Calculations on Ga2SeS (Pmn21) with GGA-PBEsol yield a calculated smallest direct gap of 1.868 eV.